DFT results

Compound	Symmetry	Method	Result
AlFe3Ga	R-3m	r2SCAN + SOC	μ₀M_spin 1.10 T
KHg2ScCl8	P-1	r2SCAN+rVV10	number of 3p electrons per potassium atom in filled states 6.0; occupied K 3p band center relative to the valence band maximum -11.20 eV; number of 5d electrons per mercury atom in filled states 9.9; occupied Hg 5d band center relative to the valence band maximum -5.41 eV; number of 3d electrons per scandium atom in filled states 1.5; number of 3p electrons per chlorine atom in filled states 5.5
ZrNiIrIn	F-43m	r2SCAN meta-GGA	number of 4d electrons per zirconium atom in filled states 3.1; centre of gravity of the occupied Zr 4d states with respect to the Fermi energy -3.03 eV; number of 3d electrons per nickel atom in filled states 8.8; centre of gravity of the occupied Ni 3d states with respect to the Fermi energy -2.33 eV; number of 5d electrons per iridium atom in filled states 8.0; centre of gravity of the occupied Ir 5d states with respect to the Fermi energy -3.08 eV
AgAlF6Ni	P-31c	r2SCAN+U	main component V_zz of the EFG tensor at Al 0.30 ×10²¹ V/m²; (V_xx − V_yy)/V_zz at the Al site 0.00; modulus of the aluminum nuclear quadrupole coupling e²Qq/h 1.06 MHz; max. NQR freq. (Al) 0.318 MHz; main component V_zz of the EFG tensor at F -7.09 ×10²¹ V/m²; (V_xx − V_yy)/V_zz at the F site 0.48
Au5Y	P-62m	r2SCAN meta-GGA	ε_2 at 0.5 eV excluding the intraband (Drude) term 59; ε_2 at 0.75 eV excluding the intraband (Drude) term 42; ε_2 at 1 eV excluding the intraband (Drude) term 28; ε_2 at 1.25 eV excluding the intraband (Drude) term 20; ε_2 at 1.5 eV excluding the intraband (Drude) term 13; ε_2 at 2 eV excluding the intraband (Drude) term 13
Co2F2O3Te	Pnma	r2SCAN+U	stiffness matrix element C44 43.8 GPa; stiffness matrix element C55 40.0 GPa; stiffness matrix element C66 48.1 GPa
Cs2Ca2P6O18·2H2O	P21/c	r2SCAN meta-GGA	calculated E_g^dir 6.15 eV
AgMgPtSr	R3m	r2SCAN meta-GGA	number of 5d electrons per platinum atom in filled states 9.5; centre of gravity of the occupied Pt 5d states with respect to the Fermi energy -2.72 eV; number of 4d electrons per silver atom in filled states 9.9; centre of gravity of the occupied Ag 4d states with respect to the Fermi energy -5.19 eV